First-principles data

formula	space group	method	formation enthalpy [eV atom⁻¹]
Mg2Ga2O5	No. 12	DFT-r2SCAN	-2.5
Sc3HfN4	Cmmm	r2SCAN+rVV10	-2.3
NbSbO4	No. 33	r2SCAN+rVV10	-2.4
K2Ca6Si4O15	No. 13	DFT-r2SCAN	-3.2